{"compound": "NbVO5", "space_group": "Pnma, orthorhombic", "system": "Bi_{Nb} center, 1/4 substitution", "method": "PBEsol0", "theoretical widest band gap in the vicinity of the Fermi level [eV]": 3.828, "theoretical energy separation between the highest filled and lowest empty states [eV]": 3.828}
{"compound": "Sr2MgAu4Si3", "space_group": "P-4m2, tetragonal", "system": "Ga_{Si} center (4-fold site), 1/12 substitution", "method": "DFT-r2SCAN", "substitution energy [eV]": -0.3}